compound; system; method; remark; result
a bilayer of MoSSe (Se-Mo-S from the bottom) on MoSe2 in AbA AcA stacking; sites lettered from the bottom, anions in capitals, strained to a common lattice; HSE06-D3(BJ) on r2SCAN+rVV10 geometries; "not checked against measurements; sensitive to the layer spacing, which this method didn't relax"; energy difference ΔE with respect to the AbA BaB stacking order 130.09 meV per unit cell
bilayer of H-MoSTe (Te-Mo-S from the bottom) on MoSe2 in AbA AcA stacking; bottom-up stacking notation, uppercase anions, strained into a commensurate 1×1 cell; rev-vdW-DF2; "not checked against measurements; sensitive to the choice of valence shells"; "energy difference ΔE with respect to the AbA BaB stacking order 81.86 meV per unit cell; vdW gap d_vdW (atomic plane to atomic plane) 3.921 Å"
bilayer of WSSe (S-W-Se from the bottom) midway between AbA BaB and AbA CbC stacking; stacking written from the bottom layer up, anion sites capitalized; optB86b-vdW; "not checked against measurements; sensitive to the choice of valence shells"; "energy difference ΔE with respect to the AbA BaB stacking order 22.90 meV per unit cell; vdW gap d_vdW (atomic plane to atomic plane) 3.270 Å"
an antiparallel bilayer of MoSe2 on WSe2 with its upper layer shifted 7/12 of the cell's long diagonal from AbA AcA stacking; sites lettered from the bottom, anions in capitals, strained to a common lattice, AbA BaB is at 1/3; r2SCAN+rVV10; not checked against measurements; "energy difference ΔE with respect to the AbA BaB stacking order 24.82 meV per unit cell; vdW gap d_vdW (atomic plane to atomic plane) 3.398 Å; potential step ΔV (upper minus lower vacuum) -31.6 mV"
bilayer of WSSe (Se-W-S from the bottom) on MoSSe (S-Mo-Se from the bottom) with its upper layer shifted 1/6 of the cell's long diagonal from AbA AcA stacking; sites lettered from the bottom, anions in capitals, strained to a common lattice, AbA BaB is at 1/3; r2SCAN+rVV10; not checked against measurements; "energy difference ΔE with respect to the AbA BaB stacking order 43.75 meV per unit cell; vdW gap d_vdW (atomic plane to atomic plane) 3.621 Å; potential step ΔV (upper minus lower vacuum) 45.8 mV"
bilayer of H-MoSTe (S-Mo-Te from the bottom) on WSe2 in AbA AcA stacking; bottom-up stacking notation, uppercase anions, strained into a commensurate 1×1 cell; LDA; not checked against measurements; "energy difference ΔE with respect to the AbA BaB stacking order 73.65 meV per unit cell; vdW gap d_vdW (atomic plane to atomic plane) 3.640 Å; potential step ΔV (upper minus lower vacuum) 1342.0 mV"
bilayer of WSSe (Se-W-S from the bottom) on WSe2 midway between AbA BaB and AbA CbC stacking; bottom-up stacking notation, uppercase anions, strained into a commensurate 1×1 cell; r2SCAN+rVV10; not checked against measurements; "energy difference ΔE with respect to the AbA BaB stacking order 23.92 meV per unit cell; vdW gap d_vdW (atomic plane to atomic plane) 3.434 Å; potential step ΔV (upper minus lower vacuum) -699.2 mV"
bilayer of H-WSTe (Te-W-S from the bottom) on WSe2 midway between AbA BaB and AbA CbC stacking; bottom-up stacking notation, uppercase anions, strained into a commensurate 1×1 cell; HSE06-D3(BJ) on r2SCAN+rVV10 geometries; "not checked against measurements; sensitive to the layer spacing, which this method didn't relax"; energy difference ΔE with respect to the AbA BaB stacking order 58.82 meV per unit cell
MoSSe/WSe2 van der Waals bilayer (AbA CbC, upper layer ordered S-Mo-Se from the interface); bottom-up stacking notation, uppercase anions, strained into a commensurate 1×1 cell; r2SCAN+rVV10; not checked against measurements; "energy difference ΔE with respect to the AbA BaB stacking order 16.74 meV per unit cell; vdW gap d_vdW (atomic plane to atomic plane) 3.229 Å; potential step ΔV (upper minus lower vacuum) 605.8 mV; interlayer C-mode frequency (rigid-layer approximation) 13.1 1/cm; rigid-layer breathing mode frequency 26.9 1/cm; net electron gain of the top layer from the bottom layer 3.87 ×10¹² cm⁻²"
antiparallel bilayer of WSe2 midway between AbA BaB and AbA CbC stacking; stacking written from the bottom layer up, anion sites capitalized; HSE06-D3(BJ) on r2SCAN+rVV10 geometries; "not checked against measurements; sensitive to the layer spacing, which this method didn't relax"; energy difference ΔE with respect to the AbA BaB stacking order 42.89 meV per unit cell
an antiparallel bilayer of WS2 with its upper layer shifted 5/12 of the cell's long diagonal from AbA AcA stacking; sites lettered from the bottom, anions in capitals, AbA BaB is at 1/3; r2SCAN+rVV10; not checked against measurements; "energy difference ΔE with respect to the AbA BaB stacking order 9.42 meV per unit cell; vdW gap d_vdW (atomic plane to atomic plane) 3.195 Å"
antiparallel bilayer of H-MoTe2 in AbA AcA stacking; stacking written from the bottom layer up, anion sites capitalized; rev-vdW-DF2; "not checked against measurements; sensitive to the choice of valence shells"; "energy difference ΔE with respect to the AbA BaB stacking order 101.31 meV per unit cell; vdW gap d_vdW (atomic plane to atomic plane) 4.133 Å"
antiparallel bilayer of WS2 on MoS2 with its upper layer shifted 5/6 of the cell's long diagonal from AbA AcA stacking; sites lettered from the bottom, anions in capitals, strained to a common lattice, AbA BaB is at 1/3; r2SCAN+rVV10; not checked against measurements; "energy difference ΔE with respect to the AbA BaB stacking order 46.09 meV per unit cell; vdW gap d_vdW (atomic plane to atomic plane) 3.471 Å; potential step ΔV (upper minus lower vacuum) 19.7 mV"
a bilayer of MoSSe (S-Mo-Se from the bottom) on MoSSe (Se-Mo-S from the bottom) midway between AbA BaB and AbA CbC stacking; sites lettered from the bottom, anions in capitals; HSE06-D3(BJ) on r2SCAN+rVV10 geometries; "not checked against measurements; sensitive to the layer spacing, which this method didn't relax"; energy difference ΔE with respect to the AbA BaB stacking order 24.14 meV per unit cell